DFT results

Within HSE06, Li6MgMoO6F2 in Immm is found to have a computed Eg of 3.7 eV.